Computed values

wurtzite-kesterite Cu2ZnSiS4, +1.5% biaxial strain in the (001) plane by r²SCAN -> E_strained − E_unstrained 3.995 meV per atom, mean biaxial stress (tension positive) 2.358 GPa
Ta2WO8 (space group Cm), on the lattice of V2WO8 by GGA-PBEsol (remark: without LO-TO splitting) -> maximum zone-center phonon frequency (no LO-TO splitting) 1127 1/cm
Cu2HgSiS4 (space group I-42m) by GGA-PBEsol -> theoretical min. direct gap 0.498 eV
AgAu5Zn4 (space group C2/m) by DFT-LDA -> average DOS within approximately ±0.4 eV of the Fermi level 0.252 states/eV per atom